Calculated properties

According to RPBE//rev-vdW-DF2, adsorbed CH$_3$CHCH$_2$NCH$_3$ on θ-CuAl$_2$(101) with mixed Al/Cu termination (remark: the same calculation in rev-vdW-DF2 missed its lab check; the surface itself rearranges) has a formation energy referenced to gas-phase CH$_4$, NH$_3$ and H$_2$ of 4.47 eV.